Compound & Case & Theory & Remark & Result \\
\hline
β-Si3N4(0001) slab terminated by 6.0 NH2 and 6.0 NH per square nanometer of surface & surface N atom (bonded to 2 H and 2 Si; donating 2 H bonds to N; 1.4 Å below the adsorbate-free surface's top heavy atom) beside the adsorbed product of the step N-H* + WCl5 → N-WCl4* + HCl, adsorbed at an areal density of 0.67/nm² & HSE06 ΔSCF on r2SCAN+rVV10 geometries & its lab check passed, but had no case like this; the product may have lower forms & nitrogen 1s ionisation energy referred to the adsorbate-free surface's vacuum level after calibration against a single measured line 403.13 eV; XPS chemical shift of N 1s from the substrate component 2.69 eV \\
dehydrated a-SiO2 surface carrying free OH groups (1.4 per nm²) alongside strained, exposed Si atoms & N atom (in C6H16NSi; bonded to 2 C and Si) of reacted SiH3(NiPr2) (split into C6H16NSi (on O) and H (on Si)), adsorbed at an areal density of 0.69/nm² & PBEsol ΔSCF on r2SCAN+rVV10 geometries & its lab check passed, but had no case like this; one small patch, and a learned potential made the glass; the surface is metastable, as it has a lower form; other products may be lower & nitrogen 1s ionisation energy referred to the adsorbate-free surface's vacuum level after calibration against a single measured line 403.68 eV \\
amorphous HfO2 with 6.7 F per nm² & N atom (bonded to 2 C, and to Hf of the surface) of intact adsorbed pyridine, coverage 0.84 per nm² & r2SCAN ΔSCF on r2SCAN+rVV10 geometries & its lab check passed, but had no case like this; one small patch, and a learned potential made the glass; the surface is metastable, as it has a lower form & nitrogen 1s ionisation energy referred to the adsorbate-free surface's vacuum level after calibration against a single measured line 405.43 eV \\
Ru(0001)-(2×2) with 0.25 ML of O in hcp sites & N atom (bonded to 2 C and Sn; one of 2 alike) of intact adsorbed Sn(NMe2)4, adsorbed at an areal density of 0.99/nm² & RPBE ΔSCF on r2SCAN+rVV10 geometries & its lab check passed, but had no case like this; at best metastable, as a reacted form is lower; a bond of the surface opens & E_B(N 1s) (E_F = 0, calibrated to one experimental line) 397.12 eV \\